Computed values

With PBEsol ΔSCF on r2SCAN geometries, we obtain for the point defect As_In in cubic indium phosphide in F4̄3m (charge 0, atom: P with 1 As at 2.51 Å and 3 In at 2.57 Å, 2.5 Å from the defect) (remark: such values missed their lab check, which had only other elements; one k-point can split like atoms by about 0.3 eV) a core-level P 2p binding-energy shift (relative to the perfect crystal) of 0.05 eV. With r2SCAN ΔSCF, we obtain for a N_C-P_Si pair in 4H-silicon carbide (4H polytype, charge 0, on the C site with 4 Si at 1.88 to 1.90 Å and the Si site with 4 C at 1.88 to 1.89 Å, atom: P with 3 C at 1.80 to 1.81 Å and 3 Si at 2.50 to 2.52 Å, part of the defect) (remark: such values missed their lab check, which had only other elements) a core-level P 2p binding-energy shift (relative to P on Si's site at charge +1) of -2.17 eV, an initial-state part of the P 2p shift (relative to P on Si's site at charge +1) of -1.87 eV and a final-state (screening) part of the P 2p shift (relative to P on Si's site at charge +1) of -0.30 eV.